rhombohedral LaAg8Te6 [No. 148], Au_{Ag} defect (7-fold site), substituted fraction x = 1/16 by vdW-DF-C09 -> density of electronic states g(E) within roughly 0.4 eV on either side of the Fermi level 0.392 states/eV per atom
Pt7Cu [Fm-3m], In substituting for Cu, 1 in 4 by r2SCAN -> density of electronic states g(E) within roughly 0.4 eV on either side of the Fermi level 1.051 states/eV per atom
Ni3GeSe4 [Amm2] by HSE12 -> density of electronic states g(E) within roughly 0.4 eV on either side of the Fermi level 0.476 states/eV per atom
Mn2GeO4 [Pbam] by PBEsol (remark: not the ground state) -> density of electronic states g(E) within roughly 0.4 eV on either side of the Fermi level 0.156 states/eV per atom, spin polarization near the Fermi level 70.26 %, largest local spin magnetic moment μ_spin 4.217 μB
orthorhombic NiZnGa [No. 47] by r2SCAN -> density of electronic states g(E) within roughly 0.4 eV on either side of the Fermi level 0.358 states/eV per atom
SnGeSi3 [C2/m], neutral Si vacancy (next to 1 Ge and 3 Sn), 30-atom cell by LDA -> density of electronic states g(E) within roughly 0.4 eV on either side of the Fermi level 0.177 states/eV per atom
orthorhombic Mg5Zr3Ta [No. 44] by r2SCAN -> density of electronic states g(E) within roughly 0.4 eV on either side of the Fermi level 0.653 states/eV per atom, Voigt–Reuss–Hill shear modulus 34.35 GPa, VRH Young's modulus 86.70 GPa, mixing enthalpy with respect to I4/mmm Mg5Zr4 and I4/mmm Mg5Ta4 17.88 meV atom⁻¹, Poisson's ratio (Voigt–Reuss–Hill average) 0.262, polycrystalline longitudinal sound velocity 4.701 km/s
rhombohedral Hf2Ti5N7 [No. 166], Pb_{Ti} defect (site 3 of 3), x_Pb = 6.67% by HISS (remark: doubtful: the cell isn't fully relaxed) -> density of electronic states g(E) within roughly 0.4 eV on either side of the Fermi level 0.220 states/eV per atom
tetragonal MnReIr8 [No. 83] by LDA -> density of electronic states g(E) within roughly 0.4 eV on either side of the Fermi level 0.924 states/eV per atom, spin polarization near the Fermi level -1.58 %, largest local spin magnetic moment μ_spin 2.433 μB
rhombohedral VRuCoSi3 [No. 160], H_{i}^{0} defect, 24 atoms/cell by PBEsol -> density of electronic states g(E) within roughly 0.4 eV on either side of the Fermi level 0.552 states/eV per atom
tetragonal Ti2MnIr2NiAl2 [No. 115], Pt_{Ir} defect (site 1 of 2), substituted fraction x = 1/8 by r2SCAN -> density of electronic states g(E) within roughly 0.4 eV on either side of the Fermi level 0.373 states/eV per atom
rhombohedral Pd5Sn [No. 155] by rev-vdW-DF2 -> density of electronic states g(E) within roughly 0.4 eV on either side of the Fermi level 0.829 states/eV per atom